DFT results

According to ωB97M-V//ωB97X-D3(BJ), the gas-phase dissociative electron attachment e⁻ + InMe2(AsH3) → InMe2⁻ + AsH3 (remark: not checked against measurements) has a 0 K thermochemical limit for the reaction of -1.07 eV.